With DFT (r2SCAN), we obtain for a neutral copper antisite on the phosphorus site in CaCuP (space group P6$_{3}$/mmc, hexagonal) (24-atom cell) a DOS within ~0.4 eV of E$_{F}$ of 0.216 states/eV per atom.
With rev-vdW-DF2, we obtain for HfTaSSe3 (space group Cm) a DOS within ~0.4 eV of E$_{F}$ of 0.350 states/eV per atom.
Calculations on MgAl$_{3}$Si$_{8}$ (space group R$\bar{3}$m, rhombohedral) with DFT (PBEsol) yield a DOS within ~0.4 eV of E$_{F}$ of 0.290 states/eV per atom, a Hill-averaged shear modulus G$_{H}$ of 47.04 GPa, a Young's modulus (Voigt–Reuss–Hill average) of 117.2 GPa, an elastic stiffness coefficient c$_{11}$ of 156.5 GPa, an elastic stiffness coefficient c$_{12}$ of 47.98 GPa and an elastic stiffness coefficient c$_{13}$ of 40.06 GPa.
Calculations on Sb substituting for Sn in SnSi3Ge4 (space group P3m1) (1 in 4) with GFN1-xTB (tight binding) yield a DOS within ~0.4 eV of E$_{F}$ of 0.164 states/eV per atom.
Calculations on a hafnium-for-tantalum substitution (site 2 of 2) in TiTa$_{2}$NbC$_{4}$ (space group P2/m, monoclinic) (25% Hf) with DFT (r2SCAN) yield a DOS within ~0.4 eV of E$_{F}$ of 0.298 states/eV per atom.
Calculations on Ga substituting for Sn in HfSnS2Te2 (space group P3m1) (under -0.5% of biaxial strain in the (0001) plane, 1 in 4) with DFT (LDA) yield a DOS within ~0.4 eV of E$_{F}$ of 0.308 states/eV per atom.
With GFN1-xTB (tight binding), we obtain for the neutral germanium vacancy (next to 4 Ge) in ordered Si$_{0.5}$Ge$_{0.375}$Sn$_{0.125}$ (space group P3m1, trigonal) (32-atom cell) a DOS within ~0.4 eV of E$_{F}$ of 0.304 states/eV per atom.
With DFT (PBE), we obtain for ordered W$_{0.5}$Mo$_{0.5}$N (space group P3m1, trigonal) a DOS within ~0.4 eV of E$_{F}$ of 0.393 states/eV per atom.
Calculations on a germanium-for-bismuth substitution in Cu$_{2}$GaBi (space group P$\bar{6}$m2, hexagonal) (1 in 8) with AM05 (remark: doubtful) yield a DOS within ~0.4 eV of E$_{F}$ of 0.297 states/eV per atom.
Calculations on HfNbAlC (space group P$\bar{3}$m1, trigonal) with DFT (PBE) yield a DOS within ~0.4 eV of E$_{F}$ of 0.351 states/eV per atom.
With DFT (PBEsol), we obtain for substitutional gold in Ag (space group Fm$\bar{3}$m, cubic) (1 in 27) (remark: doubtful) a DOS within ~0.4 eV of E$_{F}$ of 0.266 states/eV per atom.
With DFT (PBE), we obtain for InBNSb (space group R3m) a DOS within ~0.4 eV of E$_{F}$ of 0.116 states/eV per atom.
Calculations on the neutral bromine vacancy in Sr$_{2}$CuO$_{2}$Br$_{2}$ (space group I4/mmm, tetragonal) (35-atom cell) with r2SCAN+D3(BJ) yield a DOS within ~0.4 eV of E$_{F}$ of 0.096 states/eV per atom.
With DFT (r2SCAN), we obtain for a copper-for-nickel substitution (next to 1 Bi, 3 Ni and 6 Sn) in Ni$_{3}$Sn$_{3}$Bi (space group Cm, monoclinic) (6.67% Cu) a DOS within ~0.4 eV of E$_{F}$ of 0.415 states/eV per atom.
Calculations on Si substituting for Co in CuCo2S4 (space group Fd-3m) (25% Si) with DFT (r2SCAN) yield a DOS within ~0.4 eV of E$_{F}$ of 0.408 states/eV per atom.
Calculations on a neutral platinum interstitial in PtGe$_{2}$ (space group Pnnm, orthorhombic) (24-atom cell) with vdW-DF-cx yield a DOS within ~0.4 eV of E$_{F}$ of 0.308 states/eV per atom.
Calculations on the neutral hafnium vacancy (site 3 of 3) in Hf$_{2}$TaNbC$_{4}$ (space group C2/m, monoclinic) (32-atom cell) with DFT (r2SCAN) yield a DOS within ~0.4 eV of E$_{F}$ of 0.209 states/eV per atom.
Calculations on Ti$_{3}$Co$_{3}$Ge$_{2}$Si (space group P3, trigonal) with DFT (PBEsol) yield a DOS within ~0.4 eV of E$_{F}$ of 0.745 states/eV per atom.
Calculations on beta-brass (CuZn) (space group Pm$\bar{3}$m, cubic) with vdW-DF-cx (remark: doubtful) yield a DOS within ~0.4 eV of E$_{F}$ of 0.239 states/eV per atom.
With DFT (PBEsol), we obtain for C substituting for N (next to 1 Hf and 5 Ti) in HfTi4N5 (space group C2/m) (1 in 15) a DOS within ~0.4 eV of E$_{F}$ of 0.376 states/eV per atom.
With DFT (PBEsol), we obtain for a neutral sulfur antisite on the copper site in lautite (CuAsS) (24-atom cell) a DOS within ~0.4 eV of E$_{F}$ of 0.258 states/eV per atom.
With DFT (PBE), we obtain for the neutral nickel vacancy in V$_{2}$CoNiSi$_{2}$ (space group R3m, rhombohedral) (24-atom cell) (remark: doubtful) a DOS within ~0.4 eV of E$_{F}$ of 0.560 states/eV per atom.
Calculations on a boron-for-carbon substitution in TaNbCN (space group R3m, rhombohedral) (1 in 7) with DFT (LDA) yield a DOS within ~0.4 eV of E$_{F}$ of 0.316 states/eV per atom.
With GFN1-xTB (tight binding), we obtain for Si$_{5}$C$_{3}$Ge$_{2}$ (space group I$\bar{4}$m2, tetragonal) a DOS within ~0.4 eV of E$_{F}$ of 0.056 states/eV per atom.
With DFT (LDA), we obtain for an arsenic-for-carbon substitution (next to 1 Si and 3 Ta) in TaSiC$_{2}$ (space group P3m1, trigonal) (1 in 16) a DOS within ~0.4 eV of E$_{F}$ of 0.288 states/eV per atom.
Calculations on a fluorine-for-nitrogen substitution (next to 6 Zr) in Hf$_{3}$Zr$_{4}$N$_{7}$ (space group P$\bar{1}$, triclinic) (1 in 14) with r2SCAN+D3(BJ)-ATM yield a DOS within ~0.4 eV of E$_{F}$ of 0.310 states/eV per atom.
Calculations on MoSi2 (space group Fmmm) with DFT (PBE) yield a DOS within ~0.4 eV of E$_{F}$ of 0.124 states/eV per atom, a direction-averaged ω$_{p}$ of 2.338 eV and a ρ$_{0λ}$ averaged over transport directions of 54.18 10⁻¹⁶ Ω m².
With DFT (PBEsol), we obtain for neutral hydrogen in an interstitial position in TiP (space group P6$_{3}$/mmc, hexagonal) (32-atom cell) a DOS within ~0.4 eV of E$_{F}$ of 0.389 states/eV per atom.
With optB86b-vdW, we obtain for Hf5Zr2N7 (space group R-3m) a DOS within ~0.4 eV of E$_{F}$ of 0.320 states/eV per atom.
Calculations on a neutral Ni-on-Si antisite in NiSi2 (space group I4/mcm) (under +0.8% of biaxial strain in the (001) plane, 24-atom cell) with DFT (PBEsol) yield a DOS within ~0.4 eV of E$_{F}$ of 0.332 states/eV per atom.
Calculations on Be5Fe2Al4 (space group C2/m) with DFT (PBE) yield a DOS within ~0.4 eV of E$_{F}$ of 0.380 states/eV per atom.
Calculations on LaCo$_{2}$Ni$_{2}$Zn (space group Ama2, orthorhombic) with DFT (PBE) yield a DOS within ~0.4 eV of E$_{F}$ of 1.034 states/eV per atom, a spin polarisation near the Fermi level of -48.64 % and a largest single-site spin moment (m$_{max}$) of 1.158 μ_B.